Simulation summary

triclinic PtTeCl2 (P-1, no. 2) by r²SCAN+rVV10 => shear modulus (Hill average) 14.76 GPa, Young's modulus (Hill average) 37.78 GPa, Poisson's ratio (Hill average) 0.280
beta-cristobalite SiO2 (I-42d, no. 122) by HSE06 => shear modulus (Hill average) 32.43 GPa, Young's modulus (Hill average) 68.61 GPa, elastic constant C11 94.79 GPa, elastic constant C12 -47.28 GPa, elastic constant C13 16.68 GPa, elastic constant C33 95.21 GPa; vs experimental value: SiO2 (amorphous, fused silica): Young's modulus 73.1 GPa (298 K); SiO2 (amorphous, vitreous silica): shear modulus 31.3 GPa
orthorhombic NiCoZrHf (Amm2, no. 38) by PET-OMat-S (machine-learned potential) => shear modulus (Hill average) 35.88 GPa, Young's modulus (Hill average) 99.54 GPa, Poisson's ratio (Hill average) 0.387, longitudinal speed of sound in a polycrystal 4.434 km/s, transverse speed of sound in a polycrystal 1.902 km/s, elastic Debye temperature 252.8 K
orthorhombic LuY3S3O4 (Amm2, no. 38) by MACE-MPA-0 (machine-learned potential) => shear modulus (Hill average) 45.09 GPa, Young's modulus (Hill average) 116.8 GPa, highest zone-centre vibration of the computed cell 521.8 cm⁻¹, energy of mixing from Y4S3O4 and Lu4S3O4 in the Amm2 structure -0.147 meV/atom, Poisson's ratio (Hill average) 0.295, longitudinal speed of sound in a polycrystal 5.408 km/s
rhombohedral CuRb2Cs3Sb2 (R-3m, no. 166) by BLYP => shear modulus (Hill average) 5.52 GPa, Young's modulus (Hill average) 14.44 GPa, elastic constant C11 23.22 GPa, elastic constant C12 10.56 GPa, elastic constant C13 4.40 GPa, elastic constant C33 27.37 GPa
monoclinic At2Br5Cl (Cm, no. 8) by PET-MAD-S 1.6+D3(BJ) (machine-learned potential) => shear modulus (Hill average) 5.28 GPa, Young's modulus (Hill average) 13.84 GPa, highest zone-centre vibration of the computed cell 267.9 cm⁻¹, energy of mixing from AtCl3 and AtBr3 in the Cmc21 structure -2.651 meV/atom, Poisson's ratio (Hill average) 0.309
cubic AlAuZr (F-43m, no. 216) by PBEsol => shear modulus (Hill average) 57.43 GPa, Young's modulus (Hill average) 149.9 GPa, elastic constant C11 192.0 GPa, elastic constant C12 96.65 GPa, elastic constant C44 65.04 GPa, Poisson's ratio (Hill average) 0.305
orthorhombic Ni4Ti2ZrSi4 (Immm, no. 71) by PET-OMat-S (machine-learned potential) => shear modulus (Hill average) 96.32 GPa, Young's modulus (Hill average) 242.1 GPa, highest zone-centre vibration of the computed cell 437.0 cm⁻¹, energy of mixing from Ti3Ni4Si4 and Zr3Ni4Si4 in the Immm structure -24.20 meV/atom, Poisson's ratio (Hill average) 0.257, longitudinal speed of sound in a polycrystal 6.992 km/s